Simulation summary

| Compound | System | Method | Remark | E_4 + E_2 − EN (adsorbed clusters, N the total number of atoms) [eV] |
|---|---|---|---|---|
| 6-atom rhodium cluster adsorbed on the α-cristobalite SiO₂(101) surface bearing 2.4 trimethylsiloxy and 2.4 OH groups per nm² | putative global minimum, unreacted with the surface | HSE06+D3(BJ)//r²SCAN+rVV10 | the same calculation in r2SCAN+rVV10 missed its lab check; may include a change of the surface itself; an atom lies within the surface; includes a change of depth between the clusters; rests on an intact structure that is metastable against reacting with the surface | 2.75 |